formula & symmetry & case & theory & vacuum work function [eV] \\
\hline
CuInSn$_2$ (110) & P4/mmm & 4.5-Å-thick slab & r²SCAN & 4.49 \\
YWC2 & Pnma & (110) surface, 5.8 Å film & mTASK & 3.13 \\
ScAuAg & - & film with its surfaces parallel to the (110) planes, approx. thickness 7 Å, Pd instead of the outermost Ag & HISS & 3.87 \\
TiRh$_2$ & - & film with its surfaces parallel to the (010) planes, thickness: approx. 8 Å & r²SCAN & 4.44 \\
CrB-type YGe & Cmcm & (110) surface, 3.9 Å film & optB88-vdW & 2.95 \\
Ti2RuCoSi2 & Pmn21 & (100) surface, 7.6 Å film & r²SCAN+rVV10 & 4.51 \\
Pt3Pd2 & I4/mmm & (110) surface, 3.9 Å film & HSE06 & 5.54 \\
Pd$_8$InSn$_2$ (001) & Immm & 6.1-Å-thick slab & HSE06 & 4.90 \\